Simulation summary

Compound & Symmetry & Case & Functional & Result \\
\hline
ScNbO$_4$ & Cmmm, No. 65 & [100] axis strained by +1.5%, remaining dimensions unchanged & DFT-PBE & nearest-neighbor distance averaged over all atoms 2.021 Å; shortest Nb–X distance (X in the first shell) 1.986 Å; maximum distance from Nb to its first-shell neighbors 2.029 Å \\
LiNbO$_2$ & P3m1, No. 156 & - & rev-vdW-DF2 & density of states within about 0.4 eV of the Fermi energy 0.266 states/eV per atom \\
RuNiCo$_2$ & P4/mmm, No. 123 & - & DFT-PBEsol & ρ$_{calc}$ 10.38 g/cc; nearest-neighbor distance averaged over all atoms 2.499 Å; unit cell dimension a 3.556 Å; length of lattice vector c 3.514 Å; average distance from the Co site to its 12 nearest neighbors 2.504 Å \\
TaNb$_4$N$_5$ & Amm2, No. 38 & biaxially strained by +1.6% in the (001) plane, cell otherwise fixed & DFT-r2SCAN & nearest-neighbor distance averaged over all atoms 2.244 Å; shortest N–X distance (X in the first shell) 2.224 Å; maximum distance from N to its first-shell neighbors 2.268 Å \\